Simulation summary

DFT (r2SCAN) run on Cu substituting for Si at the Σ5 (310)[001] symmetric tilt grain boundary in fluorite CoSi2, substituting on the most compressed Si site, one solute atom per 0.89 nm² (remark: not checked against measurements) finished: segregation energy relative to a substitutional site in bulk CoSi₂ (negative = favorable segregation) = -0.27 eV
HSE06 ΔSCF run on Al₂O₃ on (001)-oriented Si, Si atom (bonded to 2 O at 1.59 to 1.73 Å and 2 Si at 2.39 to 2.42 Å; 0.3 Å into the Si from the interface) in a stack (remark: atoms' shifts narrowly missed their lab check; one small model of the interface; the frozen core made Si's shifts 12% too large in test molecules) finished: Si 2p binding energy shift relative to the average inside the Si layer = 1.79 eV
r2SCAN ΔSCF on r2SCAN+rVV10 geometries run on amorphous Al₂O₃ with a surface OH density of 7.2 nm⁻², F atom (in a molecule with no bond to the surface; bonded to H; accepting 2 H bonds from O, donating an H bond to O) of intact adsorbed HF, surface coverage 0.90 nm⁻² (remark: its lab check passed, but had no case like this; one small patch, and a learned potential made the glass; the surface is metastable, as it has a lower form; at best metastable, as a reacted form is lower) finished: F 1s core-level binding energy (CLBE, from the surface's pre-adsorption vacuum level, aligned to one measured peak) = 690.38 eV
r2SCAN-D4//ωB97X-D3(BJ) run on the gas-phase dissociative ionization e⁻ + SiHBr2 → SiBr2 + H⁺ + 2 e⁻ (remark: not checked against measurements) finished: 0 K thermochemical threshold energy = 15.82 eV
r2SCAN+rVV10 run on otherwise H-terminated Si(001)-2×1, band of the Si-H stretch of SiH2 bonded to two Si (the higher in wavenumber of 2 such; one mode per cell) at the reacting site before the step Cl* + H* → HCl(g) (with one atom from each of two neighbouring top atoms that aren't dimerised (SiH-Cl and SiH-H); each site atom also has an outer H), cell covering 2.4 square nanometres finished: ν̃_harm = 2234 cm⁻¹, band position with Morse anharmonic correction = 2159 cm⁻¹, harmonic frequency of the deuterated isotopologue (D replacing H) = 1608 cm⁻¹
one-shot HSE06 on r2SCAN+rVV10 orbitals and geometries run on unsupported (010) nanosheet comprising 6 cationic layers of m-HfO₂ (P21/c), surface loading of 3 H₂O for every 26 Å² of each face (remark: not checked against measurements) finished: E_rel w.r.t. monoclinic P21/c bulk and H₂O(g) at 0 K = -112.3 meV per cation
transition-state theory with Eckart tunneling on ωB97M-V//ωB97X-D3(BJ) run on gas-phase formation of MoO₂(SiCl₃)Cl and HCl from MoO₂Cl₂ and SiHCl₃ by silylation (remark: not checked against measurements) finished: common logarithm of the limiting high-pressure reaction probability per collision at 100 °C = -30.2, common logarithm of the limiting high-pressure reaction probability per collision at 200 °C = -24.9, common logarithm of the limiting high-pressure reaction probability per collision at 300 °C = -21.4, common logarithm of the limiting high-pressure reaction probability per collision at 400 °C = -18.9
rev-vdW-DF2//r2SCAN+rVV10 run on OH-terminated amorphous SiO₂ (4.1 OH nm⁻²), reaction [C2H5O]* + MoO2Cl2 → Cl* + [C2H5O]MoO2Cl at a full inhibitor layer of ethanol (bound by EtOH + OH* → C2H5O* + H2O; 3.4 per nm²), cell footprint 1.45 nm² (remark: not checked against measurements; an unconfirmed saddle; one patch of a glass that a learned potential made; the slab has a lower form) finished: apparent barrier (transition state vs. separated reactants) = 0.67 eV, activation barrier from the adsorbed state = 1.13 eV
r2SCAN+rVV10 run on bare Mo(110) surface, MoCl5 adsorbed on a full inhibitor layer of trimethylamine (bound by NMe3 → C3H8N* + ½ H2; 3.3 per nm²), less one molecule per cell,, cell footprint 1.54 nm² (remark: not checked against measurements) finished: energy change on adsorption of the intact molecule (negative if bound) = -5.85 eV
r2SCAN+rVV10 run on initially unpassivated copper (111) surface with oxygen adsorbed to an areal density of 18.2 atoms/nm², removal of one surface atom as Cu(g), simulation cell with a 0.66 nm² cross-section parallel to the surface (remark: not checked against measurements; a rebuilt layer, which a real surface needn't reach; an upper bound; r2SCAN+rVV10's magnetism here may be an artefact) finished: minimum removal energy over the sites sampled, any ligands coming from the surface = 4.51 eV
r2SCAN+rVV10 run on native copper oxide modeled as Cu₂O(100) with 5.6 bridging OH nm⁻², reaction C5H7O2* + H* → Hacac at a full inhibitor layer of acetylacetone (enol) (bound by Hacac + OH* → C5H7O2* + H2O; 2.8 per nm²), cell footprint 1.43 nm² (remark: the saddle may be that of another motion) finished: Bader net atomic charge of the reacting H at the saddle point = 0.61 e
ωB97M-V/C-PCM//B3LYP-D4 run on aqueous cleavage of the Si-O bond of Si(CH3)3-OSiH3 (a cluster model of a low-k organosilicate) by water (helped by acetic acid), adduct-free direct pathway, 1 M etchant, 3 added explicit waters (remark: this method missed its lab check; the change with temperature is unreliable) finished: log10 of the reaction rate per bond in 1/s from the Eyring equation at 80 °C with 1 M etchant = -5.3